Simulation summary

an As dangling bond (backed by one As, one Ga and one In) near the interface of Al2O3 on As-terminated In0.5Ga0.5As(001), 1.3 Å into the In0.5Ga0.5As from interface 1, the upper As-terminated (001) face of In0.5Ga0.5As against Al2O3, total charge 0, reaction: As• + H2O → As-OH + H
functional: r²SCAN
remark: one path at one site in one model; the released atom ends up bonded, not free; an end point may not be fully relaxed; the path dips below its start; not checked against measurements
reaction energy (final less initial state): 1.43 eV

near-interface Si dangling bond (back bonds: 2 N, 1 O) in Si2N2O on Si(001), 3.5 Å into the amorphous Si2N2O from interface 1, total charge 0, reaction: Si• + HCl → Si-Cl + H
functional: HISS
remark: one path at one site in one model; an end point may not be fully relaxed; the path dips below its start; the products have a lower arrangement; not checked against measurements
reaction energy (final less initial state): 0.09 eV

near-interface Ga dangling bond backed by three N, Si3N4 on the polar faces of Al0.25Ga0.75N, 0.6 Å into the Al0.25Ga0.75N from interface 1, the metal face, (0001), of Al0.25Ga0.75N against Si3N4, total charge 0, reaction: Ga-H + HF → Ga-F + H2
functional: r²SCAN
remark: one path at one site in one model; the bonds that change differ from those named; the start was held apart, and is no minimum; not checked against measurements
reaction energy (final less initial state): -2.52 eV

Si3≡C• dangling bond near the Al2O3/4H-SiC(0001) interface, 0.9 Å into the 4H-SiC from interface 2, the C face, (000-1), of 4H-SiC against Al2O3, total charge +1, reaction: among the atoms of C-H + H in a bond of the channel, a step that breaks C-Si, C-H and Al-H and forms C-H and C-Al
functional: HISS
remark: one path at one site in one model; the reactants have a lower arrangement; the products have a lower arrangement; the same calculation in HSE06 missed its lab check
reaction energy (final less initial state): 1.14 eV

SiO2 on Si0.75Ge0.25(001) pseudomorphic to Si, Si dangling bond (backed by two Si and one Ge, a model of the Pb1 centre) near the interface, 1.0 Å into the Si0.75Ge0.25 from interface 1, total charge 0, reaction: Si-H + HF → Si-F + H2
functional: r2SCAN+rVV10
remark: one path at one site in one model; the reactants have a lower arrangement; the products have a lower arrangement; not checked against measurements
reaction energy (final less initial state): 0.02 eV

SiO2 on a Si(110) substrate, Si dangling bond (backed by three Si, a centre of the Pb family) near the interface, 0.7 Å into the Si from interface 2, total charge 0, reaction: Si• + HF → Si-F + H
functional: LC-ωPBE
remark: one path at one site in one model; the released atom ends up bonded, not free; an end point may not be fully relaxed; the path dips below its start; not checked against measurements
reaction energy (final less initial state): -0.28 eV

a Ge dangling bond (backed by three Ge) near the interface of Al2O3 on Ge(001), 0.7 Å into the Ge from interface 1, the upper (001) face of Ge against Al2O3, total charge 0, reaction: among the atoms of Ge• + HF, a step that breaks Ge-Ge and O-H and forms Ge-H and Ge-O
functional: r2SCAN+rVV10
remark: one path at one site in one model; the end is hardly a minimum; not checked against measurements
reaction energy (final less initial state): 1.67 eV

N dangling bond (backed by two Si) near the interface of Si3N4 on Si(001), 1.6 Å into the amorphous Si3N4 from interface 1, total charge 0, reaction: N-H + H′2 → N-H′ + HH′
functional: HSE06
remark: one path at one site in one model; an end point may not be fully relaxed; not checked against measurements
reaction energy (final less initial state): 0.00 eV